Computed values

* OH-terminated amorphous SiO2 (4.1 OH nm⁻²), reaction O-[C3H9Si]* + HfCp(OMe)3 → O-Hf(C5H5)(OMe)2* + [C3H9Si]OMe (HfCp(OMe)3 = (cyclopentadienyl)trimethoxohafnium) at a full inhibitor layer of (dimethylamino)trimethylsilane (bound by SiMe3(NMe2) + H* → SiC3H9* + C2H7N; 2.8 per nm²), less one molecule per cell,, simulation cell cross-section 1.45 nm²: HSE06-D3(BJ)//r2SCAN+rVV10 (remark: not checked against measurements; an unconfirmed saddle; one patch of a glass that a learned potential made; the slab has a lower form) saddle-point energy relative to the isolated reactants 1.19 eV, barrier height measured from the adsorbed state 1.96 eV